First-principles data

rev-vdW-DF2 gives cubic ZrMnCoSn [F4̄3m, No. 216] (remark: doubtful: it includes the strain energy of another functional's geometry) a ΔHf of -0.2 eV per atom.
HSE06 predicts that Ti2CuZn3 [R-3m] has a ΔHf of -0.2 eV per atom.
MS-PBEl predicts that tetragonal Fe₄Ni₂AlGa [P4̄m2, No. 115] (1 + 1 superlattice) has a ΔHf of -0.3 eV per atom.
r2SCAN gives monoclinic TaNbCr₃Co [P2/c, No. 13] (2 + 2 superlattice) (remark: doubtful: it includes the strain energy of another functional's geometry) a ΔHf of 0.1 eV per atom.